Calculated properties

crystal  space group  system  theory  result
trigonal HfMgBr6  P-31c  (0001) surface plane  r²SCAN+rVV10  adsorption energy of CO by the try's functional -0.092 eV; length of the adsorbed CO's bond 1.126 Å
orthorhombic W3Fe2Li2O12  Pbcn  (100) surface plane  r2SCAN  adsorption energy of CO by the try's functional -0.46 eV